Computed values

compound; case; functional; remark; result
amorphous HfO2 bearing 6.7 fluorine atoms per square nanometer; Br atom (bonded to Hf of the surface) of reacted HBr (split into Br (on Hf) and H (on O)), at a coverage of 0.84/nm²; r2SCAN ΔSCF on r2SCAN+rVV10 geometries; "not checked against measurements; one small patch, and a learned potential made the glass; the surface is metastable, as it has a lower form; other products may be lower"; "core-level Br 3d5/2 binding-energy shift (relative to Br bonded to H in gaseous HBr) -3.75 eV; initial-state part of the Br 3d5/2 shift (relative to Br bonded to H in gaseous HBr) -1.51 eV; final-state (screening) part of the Br 3d5/2 shift (relative to Br bonded to H in gaseous HBr) -2.24 eV"
amorphous SiO2 with 4.1 OH per nm²; "Br atom (in Br2Sn; bonded to Sn; one of 2 alike) of the adsorbed product of the step O-H* + O-SnBr3* → (O)2SnBr2* + HBr (earlier: SnBr4 binds at O-H and loses Br as HBr), coverage 0.69 per nm²"; PBEsol ΔSCF on r2SCAN+rVV10 geometries; "not checked against measurements; one small patch, and a learned potential made the glass; the surface is metastable, as it has a lower form; the product may have lower forms"; core-level Br 3d5/2 binding-energy shift (relative to Br bonded to Sn in gaseous SnBr4) -0.02 eV